[hybrid DFT (HSE06)] CdSiAs2(110)/AlGaAs2(100) [zincblende (110)] heterojunction (remark: not checked against measurements): valence band offset of CdSiAs2 with respect to AlGaAs2 = 0.06 eV, conduction band offset of CdSiAs2 with respect to AlGaAs2 = -0.24 eV
[r²SCAN+rVV10] PdGe(111) on a TiSi(001) substrate: separation work = 2.85 J m-2, shortest interfacial contact distance = 2.35 Å, Φ(PdGe) − Φ(TiSi) = 0.52 eV
[HSE06 + spin-orbit coupling] GaAs0.75P0.0625Sb0.1875/In0.3125Al0.6875As0.6875P0.3125 heterostructure, coherently strained to (001)-oriented In0.6875Al0.3125P: conduction band offset of In0.3125Al0.6875As0.6875P0.3125 with respect to GaAs0.75P0.0625Sb0.1875 = 0.335 eV, valence band offset of GaAs0.75P0.0625Sb0.1875 with respect to In0.3125Al0.6875As0.6875P0.3125 = 0.653 eV, theoretical band gap of GaAs0.75P0.0625Sb0.1875 = 0.951 eV, theoretical band gap of In0.3125Al0.6875As0.6875P0.3125 = 1.940 eV
[r²SCAN+rVV10] VN(100) on a LaCuO2(01-12) substrate: shortest interfacial contact distance = 2.04 Å, interface dipole Δ = 0.82 eV
[r²SCAN+rVV10] cubic C(100) on a ZnWO4(110) substrate: separation work = 1.60 J m-2, shortest interfacial contact distance = 1.43 Å, interface dipole Δ = -0.44 eV
[r²SCAN+rVV10 with HSE06 band edges] CdTe(110)/cubic ZnS(110) heterojunction: valence band offset of CdTe with respect to ZnS = 1.01 eV, conduction band offset of CdTe with respect to ZnS = -1.11 eV
[r²SCAN+rVV10] BaMoO3(100) on a Ba2SnO4(001) substrate (remark: this method failed a lab check: work of separation): separation work = 2.86 J m-2
[r²SCAN with HSE06 band edges] LaSi2 on top of GaAs(110) (remark: this method failed a lab check: a barrier's change between two contacts on one III–V crystal; this method failed a lab check: a barrier's change between two nitrides or other such compounds on Si or Ge): n-type Schottky barrier = 0.31 eV, p-type Schottky barrier = 0.91 eV
[r²SCAN+rVV10] Cr2AlC(0001) on a Pr(0001) substrate: separation work = 3.18 J m-2, shortest interfacial contact distance = 2.64 Å, Φ(Cr2AlC) − Φ(Pr) = 1.36 eV
[r²SCAN+rVV10 with HSE06 band edges] P-62m Pd2Si(11-21) on R-3m LiCoO2(0001) (remark: this method failed a lab check: a barrier's change between two metals on one substrate): n-type Schottky barrier = 2.49 eV, p-type Schottky barrier = 1.76 eV
[r²SCAN+rVV10] Co2MnSi(110) on a La2Hf2O7(110) substrate (remark: this method failed a lab check: work of separation): separation work = 1.07 J m-2
[DFT (r2SCAN)] Sc3Si5 on top of AlGaAs2(110): interface energy = 0.17 J m-2